Calculations on Ni2OsO4 [I41/amd] with r²SCAN+U yield a bulk modulus of 183 GPa. Calculations on B2O3 [P3121] (no spin) with r²SCAN+rVV10 yield a bulk modulus of 13 GPa. In experiments on B2O3 (amorphous), the bulk modulus is 12.1 GPa (293 K). With r2SCAN, we obtain for CsNiO2 [C2/m] a bulk modulus of 36 GPa. With r2SCAN, we obtain for Th4NiC2N2 [I4/mmm] a bulk modulus of 157 GPa. Calculations on CaCoC [P4_2/mmc] with r2SCAN yield a bulk modulus of 88 GPa. With r²SCAN+U, we obtain for double perovskite NiMnIn2O6 a bulk modulus of 194 GPa. With r2SCAN, we obtain for L21 Fe2TiSi a bulk modulus of 251 GPa. With r²SCAN+U, we obtain for NaMg6NiO8 [I4/mmm] a bulk modulus of 160 GPa. With r2SCAN, we obtain for Fe6H [P-4m2] a bulk modulus of 175 GPa. Calculations on AgGaI4 [I-4] with r2SCAN yield a bulk modulus of 8 GPa. With r²SCAN+rVV10, we obtain for Ca2SnS4 [Fdd2] a bulk modulus of 39 GPa. Calculations on hexagonal ReB2 [P63/mmc] with PBEsol yield a bulk modulus of 357 GPa. Experiment gives it a bulk modulus of 334 GPa. With r2SCAN, we obtain for Pb2PoS [R-3m] a bulk modulus of 47 GPa. Calculations on ThMn2AlGe [I4mm] with r2SCAN yield a bulk modulus of 90 GPa. Calculations on Zr2CoN [Cmcm] with r2SCAN yield a bulk modulus of 163 GPa. Calculations on Cu3SnS8 [R-3] with r²SCAN+rVV10 yield a bulk modulus of 74 GPa. With r2SCAN, we obtain for FeIr8 [I4/mmm] a bulk modulus of 343 GPa. Calculations on Mo3B2 [P4/mbm] with r2SCAN yield a bulk modulus of 315 GPa. Calculations on K3Na2Sr3Nb4Mo4O24 [P-43m] with r2SCAN yield a bulk modulus of 194 GPa. With r2SCAN, we obtain for MnGaO3 [Pnma] a bulk modulus of 201 GPa. With r2SCAN, we obtain for Li2RuVO6 [Pc] a bulk modulus of 130 GPa. With r²SCAN+U+rVV10, we obtain for paramelaconite (Cu4O3) a bulk modulus of 142 GPa. With r²SCAN+rVV10, we obtain for Zn2SeS [I-42d] a bulk modulus of 74 GPa. Calculations on Cs4Mg3F10 [Cmce] with r2SCAN yield a bulk modulus of 40 GPa.